Calculated properties

At the GGA-PBEsol level, La₂Co₂GeSi (#99) shows a bulk modulus of 62 GPa.